{"formula": "amorphous Al2O3 with 7.2 OH per nm²", "case": "Mo(CO)6 adsorbed on a full inhibitor layer of iodoethane (bound by EtI + H* → C2H5* + HI; 4.5 per nm²), 1.11 nm² cell", "xc": "ωB97M-V//r2SCAN+rVV10", "remark": "not checked against measurements; one patch of a glass that a learned potential made; the slab has a lower form", "molecular adsorption energy (negative if bound) [eV]": -0.68}
{"formula": "hydroxylated monoclinic ZrO2(-111) facet bearing 4.5 bridging OH groups per square nanometer", "case": "MoCl5 adsorbed on a full inhibitor layer of acetylacetone (enol) (bound by Hacac + OH* → C5H7O2* + H2O; 3.0 per nm²), less one molecule per cell,, lateral cell area: 1.33 nm²", "xc": "optB88-vdW//r2SCAN+rVV10", "remark": "not checked against measurements; the reference layer relaxed to a lower form", "molecular adsorption energy (negative if bound) [eV]": -0.92}
{"formula": "a-MoO3 with 4.1 OH/nm² (Mo native oxide model)", "case": "MoCl5 adsorbed on a full inhibitor layer of aniline (bound by aniline + OH* → C6H6N* + H2O; 2.7 per nm²), less one molecule per cell,, lateral cell area: 1.46 nm²", "xc": "optB88-vdW//r2SCAN+rVV10", "remark": "not checked against measurements; one patch of a glass that a learned potential made", "molecular adsorption energy (negative if bound) [eV]": -1.90}
{"formula": "Ru(0001) + (2×2)-O_hcp at θ = 1/4", "case": "bis(cyclopentadienyl)ruthenium adsorbed, lateral cell area: 1.01 nm²", "xc": "rev-vdW-DF2//r2SCAN+rVV10", "remark": "not checked against measurements", "molecular adsorption energy (negative if bound) [eV]": -0.87}
{"formula": "amorphous Si3N4 with surface densities of 4.3 NH2 and 4.3 NH per nm²", "case": "tricarbonyl(trimethylenemethane)ruthenium adsorbed on a full inhibitor layer of acetic acid (bound by AcOH + NH2* → C2H3O2* + NH3; 4.3 per nm²), lateral cell area: 1.16 nm²", "xc": "optB88-vdW//r2SCAN+rVV10", "remark": "not checked against measurements; one patch of a glass that a learned potential made; the slab has a lower form", "molecular adsorption energy (negative if bound) [eV]": -0.83}
{"formula": "Cu(111) (clean surface)", "case": "tetrakis(ethylmethylamido)hafnium adsorbed on a full inhibitor layer of ethanol (bound by EtOH → C2H5O* + ½ H2; 4.7 per nm²), lateral cell area: 1.48 nm²", "xc": "rev-vdW-DF2//r2SCAN+rVV10", "remark": "not checked against measurements", "molecular adsorption energy (negative if bound) [eV]": -0.63}
{"formula": "W(110) (clean surface)", "case": "methoxo(methyl)bis(methylcyclopentadienyl)hafnium adsorbed on a full inhibitor layer of butylphosphonic acid (bound by BuPO3H2 → PC4H10O3* + ½ H2; 5.4 per nm²), lateral cell area: 1.48 nm²", "xc": "optB88-vdW//r2SCAN+rVV10", "remark": "not checked against measurements", "molecular adsorption energy (negative if bound) [eV]": -0.82}
{"formula": "amorphous HfO2 surface with an OH density of 6.7 nm⁻²", "case": "bis(ethylcyclopentadienyl)ruthenium adsorbed on a full inhibitor layer of 3-hexyne (bound by hexyne + H* → C6H11*; 2.5 per nm²), lateral cell area: 1.19 nm²", "xc": "r2SCAN+rVV10", "remark": "not checked against measurements; one patch of a glass that a learned potential made", "molecular adsorption energy (negative if bound) [eV]": -0.78}
{"formula": "amorphous SiO2 surface with an OH density of 4.1 nm⁻²", "case": "dichlorobis(cyclopentadienyl)hafnium adsorbed on a full inhibitor layer of (dimethylamino)trimethylsilane (bound by SiMe3(NMe2) + H* → SiC3H9* + C2H7N; 2.8 per nm²), less one molecule per cell,, lateral cell area: 1.45 nm²", "xc": "optB88-vdW//r2SCAN+rVV10", "remark": "not checked against measurements; one patch of a glass that a learned potential made; the slab has a lower form", "molecular adsorption energy (negative if bound) [eV]": -1.11}
{"formula": "bare TiSi2(001) in the C54 phase", "case": "3-hexyne adsorbed, lateral cell area: 1.57 nm²", "xc": "RPBE//r2SCAN+rVV10", "remark": "not checked against measurements; the adsorbed molecule has a nearly broken bond; the slab has a lower form", "molecular adsorption energy (negative if bound) [eV]": -1.14}
{"formula": "Mo(110) (clean surface)", "case": "NH3 adsorbed, lateral cell area: 1.12 nm²", "xc": "r2SCAN+rVV10", "molecular adsorption energy (negative if bound) [eV]": -1.22}
{"formula": "Co(0001) (clean surface)", "case": "bis(ethylcyclopentadienyl)ruthenium adsorbed, lateral cell area: 0.84 nm²", "xc": "optB88-vdW//r2SCAN+rVV10", "remark": "not checked against measurements; a lower, reacted state exists; crowded by its periodic images", "molecular adsorption energy (negative if bound) [eV]": -1.13}
{"formula": "H/Si(100)-(2×1) at one H per dimer atom", "case": "bis(cyclopentadienyl)ruthenium adsorbed, lateral cell area: 1.18 nm²", "xc": "r2SCAN+rVV10", "remark": "not checked against measurements", "molecular adsorption energy (negative if bound) [eV]": -0.56}
{"formula": "bare TiN(100)", "case": "tricarbonyl(1,3-cyclohexadiene)ruthenium adsorbed on a full inhibitor layer of butanethiol (bound by BuSH → C4H9S* + ½ H2; 5.6 per nm²), less one molecule per cell,, 1.78 nm² cell", "xc": "optB88-vdW//r2SCAN+rVV10", "remark": "not checked against measurements; the reference layer relaxed to a lower form", "molecular adsorption energy (negative if bound) [eV]": -0.71}
{"formula": "amorphous TiO2 with 4.1 OH per nm²", "case": "bis(tert-butylimido)bis(dimethylamido)molybdenum adsorbed, 1.46 nm² cell", "xc": "HSE06-D3(BJ)//r2SCAN+rVV10", "remark": "not checked against measurements; one patch of a glass that a learned potential made", "molecular adsorption energy (negative if bound) [eV]": -1.82}
{"formula": "Cu2O(100) with 5.6×10¹⁴ cm⁻² bridging OH (copper native oxide model)", "case": "bis(ethylcyclopentadienyl)ruthenium adsorbed on a full inhibitor layer of ethanol (bound by EtOH + OH* → C2H5O* + H2O; 5.6 per nm²), less one molecule per cell,, lateral cell area: 1.43 nm²", "xc": "optB88-vdW//r2SCAN+rVV10", "remark": "not checked against measurements", "molecular adsorption energy (negative if bound) [eV]": -0.90}
{"formula": "wurtzite CoO(0001) with 5.7 bridging OH per nm² (a model of native cobalt oxide)", "case": "MoF6 adsorbed, lateral cell area: 1.40 nm²", "xc": "HSE06-D3(BJ)//r2SCAN+rVV10", "remark": "not checked against measurements; includes a rearrangement of the surface", "molecular adsorption energy (negative if bound) [eV]": -3.11}
{"formula": "amorphous Ta2O5 with 4.7 OH per nm²", "case": "MoCl5 adsorbed on a full inhibitor layer of butylphosphonic acid (bound by BuPO3H2 + OH* → PC4H10O3* + H2O; 4.7 per nm²), 1.27 nm² cell", "xc": "rev-vdW-DF2//r2SCAN+rVV10", "remark": "not checked against measurements; one patch of a glass that a learned potential made; the slab has a lower form", "molecular adsorption energy (negative if bound) [eV]": -0.54}